First-principles data

Q: What does DFT-PBEsol give for Na on Al's site in zinc-blende AlP in F-43m (charge -2) (remark: its small supercell probably lowers the symmetry)?
A: The distance from Na to P (the 4 nearest P) is 2.57 Å and the stretching force constant between Na and P (the 4 nearest P) is 4.0 eV/Å².